Computed values

r2SCAN, Reuss's bound at 300 K predicts that Na7AuSc6O14 [P-1] has a Reuss bulk modulus at 300 K by r2SCAN of 94.7 GPa.